DFT results

When the (210) surface plane of Cd<sub>5</sub>TeS<sub>4</sub> (space group I-4) is calculated with r²SCAN+rVV10, the ionization potential (IP) is 6.0 eV. We ran Boltzmann equation in r²SCAN+U on LiAl(CO3)2 (space group R-3) and found that its relative contribution of phonon coherences to the lattice thermal conductivity at 300 K (BTE, r2SCAN+U) is 3.70 %, its κ<sub>lat</sub> anisotropy ratio (max/min) at 300 K from BTE calculations using r2SCAN with a Hubbard U correction is 3.04, its minimum over directions of the lattice thermal conductivity κ<sub>l</sub> at 300 K from Boltzmann transport using r2SCAN with a Hubbard U correction is 4.69 W m⁻¹ K⁻¹, its r2SCAN+U BTE mode-averaged phonon linewidth normalized by frequency at 300 K is 2.36 %, its average lattice thermal conductivity at 300 K from the Boltzmann transport equation with r2SCAN+U is 11.08 W m⁻¹ K⁻¹ and its mean phonon thermal conductivity κ<sub>ph</sub> at 300 K and 20 nm grain size calculated using r2SCAN with a Hubbard U correction is 5.71 W m⁻¹ K⁻¹. When the (201) surface plane of Sc<sub>4</sub>Sb<sub>3</sub>Se (space group Cmmm) is calculated with r²SCAN, the surface energy per unit area is 0.5 J/m2. When Sc6InS3 (space group P21/m) is calculated with r²SCAN, the formation energy from the elements is -1.3 eV per atom.